First-principles data

monoclinic Mg2TaN3 (magnesium tantalum nitride) [C2/c], uniaxial strain ∥ [010]: +1.5%; DD-RSH-CAM; theoretical band gap 3.1 eV
In4PbGe3Te4 [Pm], +0.75% biaxial strain in the (001) plane; r2SCAN+D3(BJ); theoretical band gap 0.0 eV
orthorhombic intermetallic Ni5Cu2Au2 [Immm], (001) plane strained biaxially by -2%; PBEsol+DMFT; theoretical band gap 0.0 eV
triclinic Ge2H7N3O2 [P-1]; mBJ; theoretical band gap 4.6 eV
triclinic C22H10Cl4N2 [P-1], pressure: 4 GPa; r2SCAN+D3(BJ); theoretical band gap 1.4 eV
cubic intermetallic Ir7Cd [Fm-3m], constrained to the Ir7Ga lattice; DFT (r2SCAN); theoretical band gap 0.0 eV
monoclinic intermetallic Sr2Ni4Mg3Zn3 [P2/m]; HISS; theoretical band gap 0.0 eV
rhombohedral NiPbCl6 (nickel lead chloride) [R-3]; DFT (r2SCAN); theoretical band gap 0.4 eV
tetragonal Cu2GeS4Sr [I-42m]; hybrid DFT (HSE06); theoretical band gap 2.1 eV [expt.: Cu2GeS4Sr (trigonal): band gap = 2.8 eV]
tetragonal UCo2Ge2 (uranium cobalt germanide) [I4/mmm], +2.4% biaxial strain in (001), no Poisson relaxation; DFT (PBEsol); theoretical band gap 0.0 eV [expt.: unstrained UCo2Ge2 (LT, ThCr2Si2 type, I4/mmm): band gap = 0 eV (a metal, no gap)]
tetragonal Ga2Se2Te [I41md], (001) plane strained biaxially by +0.75%; evGW0@r2SCAN; theoretical band gap 3.2 eV
tetragonal intermetallic BaMg2Au2 [I4/mmm], uniaxial strain ∥ [001]: -0.75%; hybrid DFT (HSE06); theoretical band gap 0.0 eV
tetragonal intermetallic ZnTaNi2 [P4/mmm]; LDA (VWN); theoretical band gap 0.0 eV
monoclinic GaIn3O16P4 [C2]; HSEsol; theoretical band gap 4.5 eV
tetragonal Cl2O2Te [P4/mmm]; HSE06+D3(BJ); theoretical band gap 1.1 eV
ZrTiC2 [P-3m1]; hybrid DFT (HSE06); theoretical band gap 0.0 eV